First-principles data

According to r2SCAN0, Sr2SnBi2 (Cmc2_1) has a calculated bandgap energy of 0.82 eV. According to SG4, ordered Ga0.5Al0.5As0.75Sb0.25 (C2) has a V/N of 24.1 Å3/atom. At the DFT (PBEsol) level, Rb2Na2ZrS3Se (P1) (remark: doubtful) shows a hole conductivity effective mass (directional harmonic mean) of 3.028 m_0. At the LAK level, GeSi10C (P3m1) (-1% biaxial strain in the (0001) plane) shows a V/N of 18.7 Å3/atom. According to vdW-DF-cx, CsRbH2I4 (I422) has a V/N of 38.6 Å3/atom. At the SevenNet-l3i5 (machine-learned potential) level, NaSr2Nb3O10 (P4/mmm) shows a V/N of 15.1 Å3/atom. According to r2SCAN+rVV10, BaPbW2O6 (Fm-3m) (remark: doubtful: the cell and its end members may not have kept one structure) has an alloy formation enthalpy from the Pm-3m parent compounds BaWO3 and PbWO3 of 1.265 meV/atom. According to HLE16, alpha-PbO2-type SnO2 (Pbcn) has an orientationally averaged electronic relative permittivity εr,∞ of 3.991 and a static refractive index n(0) averaged over directions of 1.998. Experiment gives SnO2 (P42/mnm) a refractive index of 2.09 (at 589 nm). Experiment gives SnO2 (rutile, P42/mnm) an electronic permittivity of 4.